DFT results

Crystal & Symmetry & Method & Result \\
\hline
BiZnO$_3$ & R3 & hybrid DFT (HSE06) & theoretical band gap 1.47 eV \\
TiV$_{15}$O$_{24}$ & P1 & r2SCAN+U & electron mass (at 20° from a) 5.0 m_e; electron mass (at 8° from [1−10]) 11 m_e \\
SrTi$_2$Nb$_2$O$_6$ & P4/mmm & r2SCAN+U & bulk modulus 195 GPa \\
Na2NpCl5 & Cmcm & hybrid DFT (HSE06) & theoretical least direct gap 3.77 eV \\
manganese aluminum & Pmma & DFT (r2SCAN) & volume 14.1 Å³ per atom \\
Cs$_2$HgSiCl$_6$ & Fm$\bar{3}$m & r2SCAN+rVV10 & theoretical least direct gap 2.81 eV; theoretical band gap with spin-orbit coupling 2.30 eV \\
C$_{12}$H$_{11}$NO$_3$S$_2$ & P$\bar{1}$ & r2SCAN+rVV10 & mean Bader basin volume (C) 8.8 Å³; mean Bader basin volume (H) 5.9 Å³; mean Bader basin volume (O) 16.9 Å³; mean Bader basin volume (N) 11.3 Å³; mean Bader basin volume (S) 23.6 Å³ \\
BaHgSiSe$_4$ & Ama2 & r2SCAN+rVV10 & electrons per atom (filled shells, Ba 5p) 6.0; band centre from the valence band top (filled shells, Ba 5p) -12.40 eV; electrons per atom (filled shells, Hg 5d) 10; band centre from the valence band top (filled shells, Hg 5d) -6.37 eV; electrons per atom (filled shells, Si 3p) 2.3; electrons per atom (filled shells, Se 4p) 4.8 \\
C$_{32}$H$_{16}$I$_2$N$_8$Sn & P$\bar{1}$ & r2SCAN+rVV10 & energy above hull 216 meV/atom; cohesive energy 5.53 eV/atom; density 2.15 g/cm³; formation energy with spin-orbit coupling 0.042 eV/atom \\
barium titanate & C222$_1$ & DFT (r2SCAN) & electrons per atom (filled shells, Ba 5p) 5.9; band centre from the valence band top (filled shells, Ba 5p) -10.40 eV; electrons per atom (filled shells, Ti 3d) 2.0; band centre from the valence band top (filled shells, Ti 3d) -3.02 eV; electrons per atom (filled shells, O 2p) 5.1; band centre from the valence band top (filled shells, O 2p) -2.07 eV \\
Cs$_6$Cr$_2$O$_7$ & P2$_1$/c & r2SCAN+U & bulk over shear modulus 2.41; longitudinal sound speed 3.31 km/s; transverse sound speed 1.71 km/s; mean sound speed 1.92 km/s; Debye temperature 199 K; minimum lattice thermal conductivity 0.46 W/(m K) \\
CoV2O6 & C2/c & r2SCAN+U shifted to the HSE06 gap & onset of direct absorption at 1 per μm 3.27 eV; theoretical onset above band gap 0.09 eV; onset of direct absorption at 10 per μm 3.54 eV; direct absorption at 589 nm 0.00 per μm; efficiency of an ideal solar cell 0.5 μm thick by direct absorption 2.3 % \\
MgTaF$_6$ & C2/m & hybrid DFT (HSE06) & theoretical least direct gap 2.36 eV \\
Rb$_2$NbBr$_5$Cl & I4mm & r2SCAN+rVV10 shifted to the HSE06 gap & theoretical onset above band gap 0.26 eV; onset of direct absorption at 10 per μm 3.01 eV; direct absorption at 589 nm 0.084 per μm; efficiency of an ideal solar cell 0.5 μm thick by direct absorption 6.0 % \\
Sc$_3$CoSn & P6$_3$/mmc & DFT (r2SCAN) & plasma frequency 2.30 eV; rms Fermi velocity 4.29 ×10⁵ m/s; resistivity times mean free path 42.1 ×10⁻¹⁶ Ω m²; lowest plasma frequency 1.81 eV; highest plasma frequency 3.05 eV; resistivity times mean free path along best axis 25.3 ×10⁻¹⁶ Ω m² \\
NiGa$_2$TeO$_6$ & C2/c & r2SCAN+U & energy above hull 57 meV/atom; density 5.91 g/cm³; formation energy with spin-orbit coupling -1.648 eV/atom \\
Er$_5$Pt$_2$Bi & I4/mcm & DFT (r2SCAN) & states at Fermi level with spin-orbit coupling 0.71 per eV per atom \\
TlTa3O6(SeO3)2 & P-3m1 & DFT (r2SCAN) & electrons per atom (filled shells, Se 4p) 2.1; band centre from the valence band top (filled shells, Se 4p) -4.73 eV; electrons per atom (filled shells, O 2p) 4.9; band centre from the valence band top (filled shells, O 2p) -2.48 eV \\
MgNi$_2$Ga$_5$ & Immm & DFT (r2SCAN) & plasma frequency 5.52 eV; rms Fermi velocity 7.38 ×10⁵ m/s; resistivity times mean free path 12.5 ×10⁻¹⁶ Ω m²; lowest plasma frequency 5.20 eV; highest plasma frequency 6.01 eV; resistivity times mean free path along best axis 10.5 ×10⁻¹⁶ Ω m² \\
NiScTeO6 & P42nm & r2SCAN+U & bulk over shear modulus 2.61; longitudinal sound speed 6.83 km/s; transverse sound speed 3.44 km/s; mean sound speed 3.86 km/s; Debye temperature 515 K; minimum lattice thermal conductivity 1.5 W/(m K) \\
Rb$_4$ScSbCl$_{12}$ & P4/mmm & r2SCAN+rVV10 & distance to the next valence band 0.11 eV \\
Ba3Au2Zn2 & Immm & DFT (r2SCAN) & states at the Fermi level per eV per atom of its element (Ba 5d) 0.91; states at the Fermi level per eV per atom of its element (Au 5d) 0.037; states at the Fermi level per eV per atom of its element (Zn 3d) 0.005 \\
Tl$_2$CrPu$_3$O$_{12}$ & C2/m & r2SCAN+U & theoretical band gap 1.08 eV \\
Mn$_6$TaO$_{12}$ & R$\bar{3}$ & r2SCAN+U & theoretical whole band gap of the insulating spin 4.14 eV \\